DFT (PBEsol) gives the band of the bend of OH bonded to Si (the higher in wavenumber of 2 such; one mode per cell) at the reacting site after the step O-H* + SiMe3(OMe) → O-SiMe2(OMe)* + CH4 on amorphous SiO2 with 4.1 OH/nm² (A_cell = 1.5 nm²) (remark: such values missed their lab check in r2SCAN+rVV10; one small patch, and a learned potential made the glass; the product may have lower forms) a wave number (harmonic) of 1262 cm^-1.
r²SCAN with semicore states gives an O atom (bonded to 2 In, 1 Ga and 1 Zn at 2.00 to 2.43 Å) in amorphous In-Ga-Zn-O (In:Ga:Zn = 2:1:2) (quenched sample no. 6, free of defects) (remark: such values missed their lab check; a learned potential made the glass) an oxygen-17 quadrupolar coupling C_Q of -3.58 MHz.
HSE06 hybrid DFT gives C substituting for O complexed with Ti substituting for Hf (C_O–Ti_Hf) in monoclinic HfO2 (charge -1, spin 1/2, on the O site with 4 Hf at a mean 2.20 Å, about C1 symmetry, nucleus: O with 3 Hf at 2.04 to 2.15 Å, 2.93 Å from the atom with the most spin) (remark: this charge is never the stable one) a PAW-sphere p spin population of the atom of 0.019 electrons.
PBEsol on HSE06 geometries predicts that Co substituting for Si (Co_Si) in zincblende Si0.5Ge0.5 (an ordered alloy, charge -1, spin 1, about Cs symmetry, nucleus: Si with 4 Ge at 2.41 to 2.42 Å, 3.9 Å from the atom with the most spin, mean of 2 alike) has a N↑ − N↓ in the atom's Voronoi cell of 0.005 electrons.
B3LYP-D4/C-PCM gives the first intermediate in the aqueous cleavage of the Si-O bond of Si((CH2)3NH2)(OH)2-OSiH3 (a cluster model of a low-k film or a silane's monolayer) by acid hydrolysis with H3O⁺ (3 further explicit waters, etchant at 1 mol/L, associative path; at this point: adduct) a silicon–oxygen separation along the bond to the leaving group of 1.736 Å.
rev-vdW-DF2 predicts that the reaction SiH(CH3)3* → Si(CH3)3* + H* on Mo(110) precovered with 5.3 I per nm² (1.12 nm² cell) has a length of the breaking Si-H bond in the transition state of 1.75 Å, an abs(ν_imag) at the TS, rigid slab of 147 cm^-1, a net adsorbate charge at the transition state from Bader analysis of -0.29 e and a ZPE correction to the forward barrier of -0.05 eV.
r2SCAN meta-GGA predicts that a Zn atom (bonded to 4 O; 3.28 Å from the defect) at an O vacancy holding one H (charge +1; as H on metal; the missing O was bonded to 1 Ga and 3 Zn; nearest metals Ga at 1.9 Å, Zn at 2.1 Å, Zn at 2.7 Å, Ga at 2.8 Å and Zn at 3.1 Å) in amorphous Ga-Zn-O with Ga:Zn = 1:1 (remark: not checked against measurements; a learned potential made the glass; without the cell's charged background, about 0.2 eV higher per unit of positive charge; with the core hole its sign may differ) has an initial-state Zn 1s core-level binding energy shift relative to the Zn average in the defect-free film of -0.47 eV and an initial-state chemical shift of the Zn 1s XPS binding energy from the same atom's defect-free value of -0.14 eV.
optB88-vdW//rev-vdW-DF2 predicts that CH3CH2CH2CH* → CH3CH2CH2C* + H* on Ir(100) (remark: not checked against measurements) has a ΔE_r (each adsorbed species calculated separately) of -0.71 eV.
HISS gives an amorphous Al2O3/bixbyite In2O3(001) heterostructure containing a near-interface C_O center with extra H (2.5 Å from interface 1, on the bixbyite In2O3 side) (remark: one site in one model; a metastable level in HSE06; the same calculation in HSE06 missed its lab check) a charge-transition level (0/-1) above the valence band edge of bixbyite In2O3 of 2.87 eV.
RPBE on rescaled r²SCAN geometries gives one C atom captured by the Zr monovacancy in ZrSi2 (Cmcm) (C neighbouring 3 Si and 1 Zr, vacancy creation included, C from CH4 precursor giving off H2, Zr removed to its elemental phase) (remark: not checked against measurements) a solution energy E_sol excluding zero-point energy of 6.27 eV and a ZPE-corrected solution energy (ZPE from r2SCAN) of 5.74 eV.
G0W0@ωB97X-D3(BJ)//ωB97X-D3(BJ) predicts that gaseous Mo(CF3)F5 (name: pentafluoro(trifluoromethyl)molybdenum) (remark: not checked against measurements) has a negative of the energy of occupied level 7 relative to vacuum, counted from the highest, degenerate levels grouped of 17.0 eV, a negative of the energy of occupied level 8 relative to vacuum, counted from the highest, degenerate levels grouped of 17.6 eV, a negative of the energy of occupied level 9 relative to vacuum, counted from the highest, degenerate levels grouped of 18.2 eV, a negative of the energy of occupied level 10 relative to vacuum, counted from the highest, degenerate levels grouped of 18.9 eV, a negative of the energy of occupied level 11 relative to vacuum, counted from the highest, degenerate levels grouped of 20.5 eV and a negative of the energy of occupied level 12 relative to vacuum, counted from the highest, degenerate levels grouped of 21.0 eV.
r²SCAN on r²SCAN+rVV10 geometries gives a surface Si atom (bonded to F and 3 Si, and to O of the adsorbate; 1.4 Å below the adsorbate-free surface's top heavy atom) beside intact adsorbed AlMe2(OiPr) on Si(100)-(2×1), with one F on each dimer atom (coverage 0.85 per nm²) (remark: at best metastable, as a reacted form is lower) a Q_Bader of Si (ground state) of 1.55 e and a q_Bader(Si) with the core hole (hole charge included) of 0.48 e.
rev-vdW-DF2//r²SCAN+rVV10 predicts that the reaction OH(surface) + 1/2 Br2(g) → Br(surface) + 1/2 O2(g) + 1/2 H2(g) on slab of GaN(0001) passivated with OH on ¾ of its uppermost Ga atoms and H2O on the remaining ¼, after one-for-one replacement of OH by Br to a coverage of 8.6 Br/nm² (A = 1.05 nm² per surface cell) (remark: not checked against measurements; a rebuilt layer, which a real surface needn't reach; the polar slab has an unscreened field; the starting surface has a lower form) has a mean reaction energy between zero coverage and this coverage of 1.66 eV.
r2SCAN meta-GGA gives an O atom (bonded to 4 In; 3.41 Å from the defect) at an O vacancy with one H 2.6 Å away (charge -1; as H on metal; the missing O was bonded to 3 In; the metals nearest to the vacant site are In at 1.6 Å, In at 2.2 Å, In at 2.5 Å, In at 2.8 Å and Ga at 3.0 Å) in amorphous In-Ga oxide (In:Ga = 3:1) (remark: not checked against measurements; a learned potential made the glass; it may ionize in a larger cell; metals trap two of the electrons, and in HSE06 such forms are almost never as stable as charge +1; without the cell's charged background, about 0.2 eV higher per unit of positive charge; with the core hole its sign may differ) an initial-state O 1s core-level binding energy shift relative to the O average in the defect-free film of 0.41 eV and an initial-state chemical shift of the O 1s XPS binding energy from the same atom's defect-free value of 0.14 eV.
HSE06 hybrid DFT predicts that Sr on Ga's site in β-Ga2O3 (C2/m) (charge +1, spin 1, on the Ga site with 6 O at a mean 2.00 Å, about Cs symmetry, nucleus: Ga with 4 O at 1.82 to 1.87 Å, 2.9 Å from the atom with the most spin, mean of 2 alike) (remark: a lower, rearranged state exists) has a C_Q(⁶⁹Ga) of 12.7 MHz, a η_Q of 0.59, a N↑ − N↓ in the atom's Voronoi cell of -0.006 electrons, a PAW-sphere s spin population of the atom of -0.002 electrons and a PAW-sphere p spin population of the atom of -0.004 electrons.
harmonic transition-state theory on RPBE//rev-vdW-DF2 gives the reaction Si2H6* → SiH3SiH2* + H* on Si-terminated tetragonal WSi2(112) precovered with 8.0 Cl per nm² (1.24 nm² cell) (remark: the surface itself rearranges; the layer has a lower arrangement that the search missed; the saddle has no imaginary mode on a rigid slab; may include a further rebuilding of the surface; the reactant is unbound in this method, so this means little) a log10 k_fwd (s⁻¹) at 200 °C of -5.4, a log10 k_fwd (s⁻¹) at 300 °C of -2.7 and a log10 k_fwd (s⁻¹) at 400 °C of -0.8.
r²SCAN+rVV10 predicts that wurtzite ZnO with Se on 8.33% of the anion sites (stress-free, Zn48O44Se4 cell, uniform polarization reversal through the layered hexagonal structure) (remark: this method missed its lab check; real films switch at far lower fields) has a forward-switching intrinsic E_c, from the steepest gradient of the energy–polarization path of 24.3 MV/cm and a homogeneous-switching coercive field from the path's steepest slope, backward of 24.3 MV/cm.
r²SCAN with half a core hole gives an O atom (neighbours Zn at 1.92 Å (which has 4 O), Zn at 1.94 Å (4 O), Zn at 1.99 Å (4 O), Zn at 2.03 Å (4 O)) in amorphous Ga-Zn-O with Ga:Zn = 1:5 (undefected host, quenched structure no. 6, broadening width 1 eV, energies corrected to reproduce the experimental peak in ZnO) (remark: such values missed their lab check; a learned potential made the glass) an oxygen K-edge XAS onset (0.25 Mb cross-section threshold) of 532.26 eV, an O K-edge XAS centroid (528–548 eV) of 538.73 eV, an O K-edge XANES peak energy (peak 1 of 3) of 535.1 eV, a photon energy of O K-edge absorption peak 2 of 3 of 538.1 eV and an O K-edge XAS peak energy E_peak (3rd of 3) of 542.1 eV.
r²SCAN with half a core hole predicts that an O atom (of a hydroxyl; neighbours Zn at 2.08 Å (which has 4 O), Zn at 2.11 Å (4 O), In at 2.13 Å (5 O); H at 0.988 Å; 0.99 Å from the defect) at interstitial H (charge +1; as a hydroxyl; nearest metals Zn at 2.4 Å, Zn at 2.6 Å, Ga at 2.6 Å, In at 2.8 Å and Ga at 2.8 Å) in amorphous In-Ga-Zn oxide (In:Ga:Zn = 1:1:2) (remark: such values missed their lab check; a learned potential made the glass) has an E_onset(with defect) − E_onset(without defect) for the same atom's O K-edge absorption of 2.28 eV and a shift in the center of gravity of the O K-edge absorption relative to the same atom without the defect of 1.41 eV.
TASK on r²SCAN geometries gives AlSb (space group F-43m) doped with 2.7×10²⁰ cm⁻³ Sn occupying 1.56% of the Al sublattice (ordered neutral dopants, r2SCAN+rVV10 lattice parameters of the pristine host, spin-orbit coupling neglected) (remark: not checked against measurements) a computed average position of the spin-majority impurity-derived gap band with respect to the valence band top of 1.64 eV, a computed E_bottom(in-gap impurity band, majority spin) − E_V of 1.37 eV, a computed energy above E_v of the top of the majority-spin impurity band in the band gap of 1.71 eV, an electron filling of the in-gap majority-spin dopant band of 93 %, a Sn contribution to the majority-spin impurity band in the band gap of 21 % and a fraction of the majority-spin in-gap impurity band localized on the nearest neighbors of Sn of 54 %.
binary-encounter-Bethe (BEB) theory on G0W0 levels//ωB97X-D3(BJ) predicts that gaseous SiMe2(nBu) (name: butyldimethylsilicon) (remark: not checked against measurements) has an electron energy at the ionization cross section maximum of 68 eV.
HSE06 ΔSCF on r²SCAN geometries predicts that a S vacancy complexed with a S vacancy (V_S–V_S) in zincblende ZnS (charge -2, atom: S with 4 Zn at 2.30 to 2.86 Å, 3.6 Å from the defect) (remark: such values missed their lab check, which had only other elements) has a ΔBE(S 2p) vs. defect-free bulk of -1.11 eV.
r²SCAN on HSE06 geometries predicts that S substituting for O complexed with an O vacancy (S_O–V_O) in ZnO (charge +1, spin 1/2, about Cs symmetry, nucleus: O with 4 Zn at 1.93 to 1.99 Å, 3.49 Å from the atom with the most spin, mean of 2 alike) (remark: this charge is never the stable one) has a C_Q(¹⁷O) of -0.94 MHz and a N↑ − N↓ in the atom's Voronoi cell of 0.037 electrons.
HSE06 hybrid DFT predicts that H_i near the a-ZrO2/a-Al2O3 interface (depth of 1.6 Å in amorphous ZrO2 from interface 2, 1 O neighbor(s) in charge state +1, 2 Zr neighbor(s) in charge state -1) (remark: one site in one model; the H stays a proton, with its electrons on the stack's own atoms; its depth differs with its charge; this method missed its lab check) has an effective correlation energy U_eff at charge state 0 of -2.58 eV.
r²SCAN on r²SCAN+rVV10 geometries predicts that a surface O atom (bonded to H and Ga, and to Al of the adsorbate; level with the adsorbate-free surface's top heavy atom) beside the adsorbed product of the step O-H* + AlMe3 → O-AlMe2* + CH4 on (OH + H)/GaAs(110) (one Ga-OH bond per top Ga, one As-H bond per top As) (adsorbed at a surface density of 0.74 × 10¹⁴ per cm²) (remark: the surface is metastable, as it has a lower form; the product may have lower forms) has a Q_Bader of O (ground state) of -1.37 e and a q_Bader(O) with the core hole (hole charge included) of -0.85 e.
ωB97M-V/SMD//B3LYP-D4 predicts that the GeH(GeH3)(OH)-GeH3 germanium cluster model with its Ge-Ge bond oxidized by H2O2 and NH3 in aqueous solution (concerted oxidation pathway, 3 extra explicit waters, 1 mol L⁻¹ pre-associated etchant) (remark: this method missed its lab check; the change with temperature is unreliable; ωB97M-V's barriers for Ge and SiGe are far above those from measured etch rates) has an overall free-energy barrier ΔG‡ (80 °C, largest climb from the reactants or any earlier minimum) of 124.7 kJ mol⁻¹ and a log10 of the reaction rate per bond in 1/s from the Eyring equation at 80 °C with the preassociated etchant complex at 1 M of -5.6.
LAK with a full core hole on r²SCAN geometries predicts that an O atom (neighbours In at 2.05 Å (which has 5 O), In at 2.11 Å (6 O), In at 2.12 Å (6 O)) in amorphous In-Zn oxide (In:Zn = 5:1) (defect-free, quenched sample 1, 1 eV broadening, energy scale calibrated to ZnO's measured peak) (remark: such values missed their lab check; a learned potential made the glass) has an oxygen K-edge XAS onset (0.25 Mb cross-section threshold) of 531.31 eV, an O K-edge XAS centroid (528–548 eV) of 538.16 eV, an O K-edge XANES peak energy (peak 1 of 2) of 533.9 eV and a photon energy of O K-edge absorption peak 2 of 2 of 538.4 eV.
DD-PBE0 on HSE06 geometries gives N substituting for O complexed with the Cu interstitial (N_O–Cu_i) in alpha-Al2O3 (R-3c) (charge +2, spin 1, about C1 symmetry, nucleus: Al with 5 O at 1.81 to 2.03 Å, 1 N at 1.95 Å and 1 Cu at 2.26 Å, 2.26 Å from the atom with the most spin) (remark: the isotropic part lacks core polarization) a ²⁷Al Fermi contact coupling A_iso of -7.76 MHz and a ²⁷Al dipolar hyperfine coupling b (A_∥ = a_iso + 2b) of 0.92 MHz.
rev-vdW-DF2 predicts that the transition state for diffusion of O into the Si-terminated hexagonal MoSi2(10-11) surface (5.6 O/nm² (4/cell), weakest-bound adatom, surface ↔ subsurface (≤ 2.15 Å deep), most stable site of each, rest on the surface) (remark: the saddle leads to a state with a displaced host atom) has a max. host atom displacement (combined effect of all O in the cell) of 1.17 Å and an O-induced host strain energy (supercell total for all O atoms) of 2.90 eV.
LAK on r²SCAN geometries predicts that a Ga atom (bonded to 4 O; 2.28 Å from the defect) at interstitial H (charge +1; as a hydroxyl; nearest metals Ga at 2.3 Å, Ga at 2.5 Å, In at 2.7 Å, In at 2.8 Å and Ga at 3.3 Å) in amorphous In-Ga-O with In:Ga = 1:1 (remark: such values missed their lab check; a learned potential made the glass; includes a lasting rearrangement of the glass) has a ⁷¹Ga C_Q of -19.4 MHz.
r²SCAN ΔSCF on r²SCAN+rVV10 geometries gives an In atom (in C2H6In; bonded to 2 C, and to 2 O of the surface) of the adsorbed product of the step O-H* + InMe3 → O-InMe2* + CH4 on hydroxylated hexagonal La2O3(0001) surface at a coverage of 10.0 OH nm⁻² (adsorbed at a surface density of 0.83 × 10¹⁴ per cm²) (remark: not checked against measurements; one of several forms of this termination; the surface is metastable, as it has a lower form; the product may have lower forms; a little less sure, as it converged slowly) an In 3d5/2 chemical shift with respect to In bonded to 3 C in trimethylindium (TMI) vapor of -2.30 eV and a screening contribution to the In 3d5/2 binding-energy shift relative to gas-phase TMIn (In bonded to 3 C) of -1.19 eV.
BEEF-vdW on rev-vdW-DF2 geometries gives an ordered monolayer of the thiol C8H18S (R-SH → RS* + H*, R = octyl, H* on a surface anion) on pristine MgO(100) (remark: not checked against measurements; a small difference, which magnifies errors; at one density or more, protons moved, so the layer isn't quite the equation's product) a reaction energy per additional molecule as coverage goes from 3.25 to 3.79 nm⁻² (negative if favourable) of -1.0 eV and a reaction energy per additional molecule as coverage goes from 3.79 to 4.55 nm⁻² (negative if favourable) of -0.7 eV.